When Ga$_{Sb}$ in tetragonal NbSiSb (space group P4/nmm, #129) (1 of 8 replaced) is calculated with MS-B86bl (remark: doubtful: it includes the strain energy of another functional's geometry), the ΔE$_{sub}$ is 0.16 eV.

When the (110) surface of tetragonal Ga$_3$Co$_2$Mn (space group P4/mmm, #123) (5.9 Å thick layer) is calculated with r2SCAN (remark: doubtful), the net spin moment is 0.84 Bohr magnetons per atom.

When monoclinic Al$_4$Si$_4$Te$_3$Se (space group Pm, #6) is calculated with HSE06 (remark: doubtful: it includes the strain energy of another functional's geometry), the formation energy referenced to the R-3m phases of AlSiTe and AlSiSe is 4.486 meV per atom.

We ran r2SCAN-L on trigonal Ga$_3$In$_5$Se$_6$S$_2$ (space group P3m1, #156) (remark: doubtful: it includes the strain energy of another functional's geometry) and found that its formation energy from the elements is -0.64 eV per atom.